DFT results

Q: What does DFT-r2SCAN give for ZrNbN2 [Imma, #74] (+1% uniaxial strain along [100])?
A: The near-Fermi-level density of states (DOS, window half-width ≈ 0.4 eV) is 0.388 states/eV per atom, the strain energy Es is 1.173 meV/atom and the uniaxial stress σ (positive in tension) is 3.503 GPa.

Task: estimate the DFT-PBEsol result for PdNiGeSi [Pm, #6] (at 3 GPa).
Answer: near-Fermi-level density of states (DOS, window half-width ≈ 0.4 eV) 0.274 states/eV per atom